DFT results

BaSi7P10 (P1), Te substituting for P (site 3 of 10), 1 in 20 by SOGGA -> calculated widest gap near the Fermi level 0.568 eV, calculated gap between filled and empty levels 0.000 eV
(100)-oriented ordered PbS0.75Se0.25 surface (Pmmn), film 4.2 angstroms in thickness by r2SCAN meta-GGA -> calculated smallest direct gap 1.996 eV
PbSnTe2 (Pmma), Sn_Pb⁰ center, supercell size: 32 atoms by GGA-PBEsol -> density of states within about 0.4 eV of the Fermi level 0.206 states/eV per atom
SrCo2N2 (I4/mcm), B_i⁰ center, relative to the pure elements, supercell of 30 atoms by HSE06 hybrid DFT (remark: doubtful: it includes the strain energy of another functional's geometry) -> defect formation energy 0.88 eV
(100)-oriented Ba3Sr2Ca surface (Cmmm), film 13.3 angstroms in thickness by r²SCAN+SOC (remark: doubtful) -> density of states within about 0.2 eV of the Fermi level 1.288 states/eV per atom
CdI2-type ZrTe2, Mo_Zr center, substituted fraction x = 1/9 by OFR2 (remark: doubtful: a missing or small moment may come from starting with too little spin, or none) -> density of states within about 0.4 eV of the Fermi level 0.438 states/eV per atom, net spin moment of the cell 0.000 μB, largest spin moment on one atom 0.000 μB
Ti4SnPN2 (P-6m2), Zr_Ti center (site 2 of 2), substituted fraction x = 1/16 by HSE06 hybrid DFT -> density of states within about 0.4 eV of the Fermi level 0.405 states/eV per atom
ordered Hg0.4Zn0.6Se0.6Te0.4 (Cm) by GGA-PBEsol -> energy of formation -0.38 eV/atom
ordered In0.5Al0.25Ga0.25S0.75Se0.25, 2D sheet by r2SCAN meta-GGA -> mean distance to the nearest neighbour 2.366 Å, height between the outermost atoms 5.040 Å, lattice constant a 7.525 Å, lattice constant b 7.539 Å, mean distance from Ga to its 4 nearest neighbours 2.442 Å, mean distance from Al to its 4 nearest neighbours 2.418 Å
(001)-oriented ScSeS surface (C2/m), film 15.1 angstroms in thickness by HSE06 hybrid DFT -> ionization energy 5.61 eV
HfRh2Ag (P4/mmm), Hf_Ag⁰ center, relative to the pure elements, supercell of 32 atoms by GGA-PBEsol -> defect formation energy -1.82 eV
6H-ZnS, Si_S center (site 1 of 3), substituted fraction x = 1/24 by r2SCAN meta-GGA -> lattice constant a 3.801 Å, lattice constant c 18.88 Å, mean distance from the doped site to its 4 nearest neighbours 2.408 Å, change in volume per atom 0.578 %
Zr2Ir3In2 (R-3m) by HSE06 hybrid DFT -> bulk modulus 167 GPa
(11-20)-oriented LaYCu2O4 surface (P-3m1), film 3.7 angstroms in thickness by MACE-MPA-0 (machine-learned potential) -> surface energy 0.67 J/m2
TiFeCoSn (F-43m), (110) surface, 6.3 Å film by SOGGA -> density of states within about 0.2 eV of the Fermi level 1.099 states/eV per atom, spin polarisation near the Fermi level -36.17 %, largest spin moment on one atom 2.297 μB
WV3SeTe7 (R3m) by GGA-PBEsol -> density of states within about 0.4 eV of the Fermi level 0.444 states/eV per atom, spin polarisation near the Fermi level -15.48 %, largest spin moment on one atom 1.247 μB
(100)-oriented anti-K2NiF4-type K4OBr2 surface, film 10.2 angstroms in thickness by HSE06 hybrid DFT -> calculated band gap 2.18 eV
ordered GaP0.25As0.5Sb0.25 (Pm), Vac_Sb⁰ center, relative to the pure elements, supercell of 32 atoms by r2SCAN meta-GGA (remark: doubtful) -> defect formation energy 2.41 eV
Cs2GeF2Cl4 (I4/mmm) by r²SCAN+SOC -> mean electron mass 0.81 m_e
(100)-oriented BaZnOS surface (Pca21), film 12.5 angstroms in thickness by GAM -> electron affinity 2.07 eV
Sc4AsTe2Se2 (C2/m) by GGA-PBEsol -> bulk modulus 59 GPa
(100)-oriented ZrTaSi surface (P4/nmm), film 9.5 angstroms in thickness by r2SCAN meta-GGA -> mean distance to the nearest neighbour 2.712 Å, distance between the film's outermost nuclei 7.717 Å, shortest distance between two atoms 2.663 Å
Mg2Zn3SSe4 (Imm2), Be substituting for Mg (next to 4 Se), 1 in 10 by GGA-PBEsol -> substitution energy 0.95 eV
CuSnSbSe3 (P21/m) by r2SCAN meta-GGA (remark: doubtful: it includes the strain energy of another functional's geometry) -> energy of formation -0.25 eV/atom
Sc3PdAg3O8 (C2/m), Cd substituting for Ag (site 2 of 2), 1 in 6 by PBEsol+DMFT -> largest lasting moment of a d shell in the paramagnet 0.387 μB, largest instantaneous moment of a d shell 1.143 μB
(001)-oriented ZrCoGe surface (P4/nmm), film 6.4 angstroms in thickness by r²SCAN+SOC (remark: doubtful: it includes the strain energy of another functional's geometry) -> surface energy 1.32 J/m2
Zr2Nb2C3 (R-3m), Vac_C⁰ center (next to 6 Nb), relative to the pure elements, supercell of 28 atoms by vdW-DF3-opt2 (remark: doubtful: it includes the strain energy of another functional's geometry) -> defect formation energy 0.52 eV
Sc2Pt3Al (R-3m), Hf_Sc center, doped with 25% hafnium by WC -> density of states within about 0.4 eV of the Fermi level 0.615 states/eV per atom
ScCr5 (C2/m) by r2SCAN meta-GGA -> density of states within about 0.4 eV of the Fermi level 0.911 states/eV per atom
Ir3Rh, (111) film, about 9 Å thick, with Fe for the outermost Rh by GGA-PBEsol -> work function 5.51 eV
LaCu7O12 (Im-3) by r2SCAN meta-GGA -> lattice constant a 7.289 Å
Mo2AsP (P-6m2) by DFT-LDA -> density of states within about 0.4 eV of the Fermi level 0.455 states/eV per atom